Simulation summary

[HISS + transition-state theory with r²SCAN prefactors] a-InGaZnO4 with interstitial H, 168-atom cell, configuration 2 (remark: a learned potential made the glass; the activation energy is too high, to judge by measurements): log10 of the defect's diffusivity in cm²/s (charge +1, at 100 °C) = -17.2, log10 of the defect's diffusivity in cm²/s (charge +1, at 200 °C) = -13.8, log10 of the defect's diffusivity in cm²/s (charge +1, at 300 °C) = -11.7, log10 of the defect's diffusivity in cm²/s (charge +1, at 400 °C) = -10.3
[HSE06 (relaxed in HSE06) + transition-state theory with r²SCAN prefactors] oxygen vacancy in amorphous indium–gallium–zinc oxide (In:Ga:Zn atomic ratio 3:2:1), 174-atom cell, configuration 8 (remark: a learned potential made the glass; not checked against measurements): log10 of the defect's diffusivity in cm²/s (charge +2, at 100 °C) = -20.6, log10 of the defect's diffusivity in cm²/s (charge +2, at 200 °C) = -16.7, log10 of the defect's diffusivity in cm²/s (charge +2, at 300 °C) = -14.0, log10 of the defect's diffusivity in cm²/s (charge +2, at 400 °C) = -12.2
[HSE06 (relaxed in HSE06) + transition-state theory with r²SCAN prefactors] V_O in a-In-Ga-O (In:Ga = 1:1), 180-atom cell, configuration 3 (remark: a learned potential made the glass; not checked against measurements; corrected for the glass's own relaxation): log10 of the defect's diffusivity in cm²/s (at 100 °C, Fermi level at the conduction band minimum, with trapping at charge 0) = -24.5, log10 of the defect's diffusivity in cm²/s (at 200 °C, Fermi level at the conduction band minimum, with trapping at charge 0) = -19.7, log10 of the defect's diffusivity in cm²/s (at 300 °C, Fermi level at the conduction band minimum, with trapping at charge 0) = -16.5
[DD-PBE0 + transition-state theory with r²SCAN prefactors] V_O in a-Ga-Zn-O (Ga:Zn = 1:5), 150-atom cell, configuration 6 (remark: a learned potential made the glass; not checked against measurements; corrected for the glass's own relaxation): log10 of the defect's diffusivity in cm²/s (charge +2, at 100 °C) = -18.8, log10 of the defect's diffusivity in cm²/s (charge +2, at 200 °C) = -15.1, log10 of the defect's diffusivity in cm²/s (charge +2, at 300 °C) = -12.8, log10 of the defect's diffusivity in cm²/s (charge +2, at 400 °C) = -11.1
[HSE06 (relaxed in HSE06) + transition-state theory with r²SCAN prefactors] oxygen vacancy in amorphous indium–gallium–zinc oxide (In:Ga:Zn atomic ratio 1:3:2), 168-atom cell, configuration 7 (remark: a learned potential made the glass; not checked against measurements; the highest saddle's energy is only estimated): log10 of the defect's diffusivity in cm²/s (charge +2, at 100 °C) = -19.2, log10 of the defect's diffusivity in cm²/s (charge +2, at 200 °C) = -15.4, log10 of the defect's diffusivity in cm²/s (charge +2, at 300 °C) = -13.0, log10 of the defect's diffusivity in cm²/s (charge +2, at 400 °C) = -11.2
[DD-PBE0 + transition-state theory with r²SCAN prefactors] H_i defect in amorphous Ga-Zn oxide, cation ratio Ga:Zn = 2:1, 168-atom cell, configuration 5 (remark: a learned potential made the glass; the activation energy is too high, to judge by measurements): log10 of the defect's diffusivity in cm²/s (charge +1, at 100 °C) = -16.9, log10 of the defect's diffusivity in cm²/s (charge +1, at 200 °C) = -13.8, log10 of the defect's diffusivity in cm²/s (charge +1, at 300 °C) = -11.8, log10 of the defect's diffusivity in cm²/s (charge +1, at 400 °C) = -10.4
[r²SCAN + transition-state theory] H_i defect in amorphous In-Ga oxide, cation ratio In:Ga = 1:5, 180-atom cell, configuration 7 (remark: a learned potential made the glass; the activation energy is too high, to judge by measurements): log10 of the defect's diffusivity in cm²/s (charge +1, at 100 °C) = -17.5, log10 of the defect's diffusivity in cm²/s (charge +1, at 200 °C) = -14.1, log10 of the defect's diffusivity in cm²/s (charge +1, at 300 °C) = -11.9, log10 of the defect's diffusivity in cm²/s (charge +1, at 400 °C) = -10.4
[DD-PBE0 + transition-state theory with r²SCAN prefactors] an O vacancy in amorphous In-Ga-Zn oxide (In:Ga:Zn = 4:1:1), 174-atom sample no. 2 (remark: a learned potential made the glass; not checked against measurements; the highest saddle's energy is only estimated; corrected for the glass's own relaxation): log10 of the defect's diffusivity in cm²/s (charge +2, at 100 °C) = -21.7, log10 of the defect's diffusivity in cm²/s (charge +2, at 200 °C) = -17.4, log10 of the defect's diffusivity in cm²/s (charge +2, at 300 °C) = -14.7, log10 of the defect's diffusivity in cm²/s (charge +2, at 400 °C) = -12.8
[DD-PBE0 + transition-state theory with r²SCAN prefactors] V_O in a-In-Ga-O (In:Ga = 3:1), 180-atom cell, configuration 6 (remark: a learned potential made the glass; not checked against measurements; corrected for the glass's own relaxation): log10 of the defect's diffusivity in cm²/s (charge +2, at 100 °C) = -18.1, log10 of the defect's diffusivity in cm²/s (charge +2, at 200 °C) = -14.4, log10 of the defect's diffusivity in cm²/s (charge +2, at 300 °C) = -12.0, log10 of the defect's diffusivity in cm²/s (charge +2, at 400 °C) = -10.4
[HSE06 + transition-state theory with r²SCAN prefactors] an O vacancy in amorphous In-Ga-Zn oxide (In:Ga:Zn = 1:3:6), 154-atom sample no. 8 (remark: a learned potential made the glass; not checked against measurements): log10 of the defect's diffusivity in cm²/s (charge +2, at 100 °C) = -16.4, log10 of the defect's diffusivity in cm²/s (charge +2, at 200 °C) = -13.3, log10 of the defect's diffusivity in cm²/s (charge +2, at 300 °C) = -11.2, log10 of the defect's diffusivity in cm²/s (charge +2, at 400 °C) = -9.8
[HSE06 + transition-state theory with r²SCAN prefactors] V_O in a-Ga-Zn-O (Ga:Zn = 1:1), 162-atom cell, configuration 7 (remark: a learned potential made the glass; not checked against measurements): log10 of the defect's diffusivity in cm²/s (at 100 °C, Fermi level at the conduction band minimum, with trapping at charge 0) = -27.5, log10 of the defect's diffusivity in cm²/s (at 200 °C, Fermi level at the conduction band minimum, with trapping at charge 0) = -21.7, log10 of the defect's diffusivity in cm²/s (at 300 °C, Fermi level at the conduction band minimum, with trapping at charge 0) = -18.0, log10 of the defect's diffusivity in cm²/s (at 400 °C, Fermi level at the conduction band minimum, with trapping at charge 0) = -15.4
[r²SCAN + transition-state theory] H_i defect in amorphous In-Zn oxide, cation ratio In:Zn = 1:3, 153-atom cell, configuration 5 (remark: a learned potential made the glass; the activation energy is too high, to judge by measurements): log10 of the defect's diffusivity in cm²/s (charge +1, at 100 °C) = -19.4, log10 of the defect's diffusivity in cm²/s (charge +1, at 200 °C) = -15.7, log10 of the defect's diffusivity in cm²/s (charge +1, at 300 °C) = -13.3, log10 of the defect's diffusivity in cm²/s (charge +1, at 400 °C) = -11.6